DFT results

[DFT (LDA)] double perovskite strontium copper tellurate: magnetic moment = 0.10 μB/atom
[DFT-PBE] CdHgSe₂ (No. 156), under 2 GPa: lowest optical phonon at the zone centre (negative if imaginary) = 23.10 cm⁻¹